Crystal	Symmetry	System	measured	Functional	Remark	Result
Ca$_{2}$MnTeO$_{6}$	Fm$\bar{3}$m, no. 225	-	-	HSE06	not the ground state	theoretical band gap 2.03 eV
double perovskite Ba₂CdWO₆	-	-	-	mTASK	-	theoretical band gap 4.08 eV
Cl6 Cs1 Na2 Rh1	R3̄	-	-	r²SCAN	-	theoretical direct band gap 2.358 eV
B4 magnesium oxide	-	-	MgO (Fm-3m): thermal conductivity = 36 W/(m K) (approximate value); MgO (cubic, Fm-3m): thermal conductivity = 36 W/(m K), thermal conductivity = 37.7 W/(m K) (311 K)	PBEsol	-	orientation-averaged phonon thermal conductivity at room temperature 97.59 W/m·K; κ$_{lat}$ ⊥ c at room temperature 88.57 W/m·K; lattice thermal conductivity κ$_{L}$ along c at room temperature 115.6 W/m·K; directionally averaged lattice thermal conductivity at room temperature without isotope scattering 107.2 W/m·K
Ir3Ni	R-3m	-	-	LDA	-	V/N 13.0 A^3/atom
krypton	P6$_{3}$/mmc, no. 194	pressurized to 3 GPa	-	HSE06+D3	-	V/N 35.5 A^3/atom
Sc4GaAlN6	Amm2	-	-	r²SCAN	-	V/N 10.7 A^3/atom
BaCuZnIn	R3m, no. 160	-	-	PBEsol	-	⟨ρλ⟩ (orientational average) 15.12 10⁻¹⁶ Ω m²; in-plane ρλ product 13.42 10⁻¹⁶ Ω m²; out-of-plane (c-axis) ρλ product 20.25 10⁻¹⁶ Ω m²; Poisson's ratio (Hill) 0.312; longitudinal sound speed in the polycrystalline material 3.347 km/s; polycrystalline transverse sound velocity 1.750 km/s
TaNi$_{2}$In	Fm$\bar{3}$m, no. 225	-	-	MACE-MPA-0 (machine-learned potential)	-	ΔH$_{f}$ -0.16 eV atom⁻¹
GeSiO$_{4}$	P222$_{1}$, no. 17	keeping the SnSiO$_{4}$ lattice	-	vdW-DF3-opt1	-	theoretical band gap 3.80 eV
K$_{2}$CaCdSb$_{2}$	P$\bar{4}$m2, no. 115	ε_[100] = +2.4%, uniaxial	-	PET-MAD-S 1.6 (machine-learned potential)	-	V/N 35.2 A^3/atom
YSc$_{2}$In$_{3}$Se$_{6}$	C2/m, no. 12	-	-	PBEsol	doubtful: the gap is so narrow that the bands may be crossed or inverted	theoretical band gap 0.03 eV
Ca3YLu2Co6	Cmmm	-	-	r²SCAN	-	theoretical band gap 0.00 eV
Ti3AsN2	P63/mmc	-	-	PBEsol	-	lowest ω$_{opt}$(Γ) (< 0 if imaginary) 96.30 cm^-1; phonon-induced electrical resistivity parallel to the basal plane at room temperature 46.30 μΩ-cm; e-ph resistivity at room temperature (I ∥ c) 32.02 μΩ-cm; e-ph coupling constant 0.836; electron MFP at room temperature 2.845 nm
BaCaIr2Ge6	Amm2	at 12 GPa	-	r²SCAN	-	lowest ω$_{opt}$(Γ) (< 0 if imaginary) 82.64 cm^-1
Hf2TiAl	Fm-3m	-	-	HSE06	doubtful	lowest ω$_{opt}$(Γ) (< 0 if imaginary) 120.6 cm^-1